First-principles data

When Mg3Hf2TiIr3Ga3 [Imm2] (+2.4% biaxial strain in the (001) plane) is calculated with PBEsol (remark: doubtful), the static dielectric constant ε<sub>0</sub> is 37.3.
When BeCdZn<sub>2</sub>S<sub>4</sub> [R3m] (ε<sub>biax</sub> = -3% in the (0001) plane) is calculated with PBEsol, the static dielectric constant ε<sub>0</sub> is 8.9.
We ran PBEsol on ordered Al<sub>0.5</sub>Ga<sub>1.5</sub>CO [Fmm2] (remark: doubtful) and found that its static dielectric constant ε<sub>0</sub> is 13.6.
We ran PBEsol on Zr<sub>2</sub>Pt<sub>2</sub>GaBi [I-42d] (remark: doubtful) and found that its static dielectric constant ε<sub>0</sub> is 23.5.